Calculated properties

OH adsorbed on θ-CuAl₂(101) (Al/Cu-terminated) was studied in rev-vdW-DF2, where its minimum adsorbate–surface O–Al distance equals 1.78 Å, its minimum adsorbate–surface O–Cu distance equals 2.16 Å and its internal O-H bond length of the adsorbate equals 0.97 Å.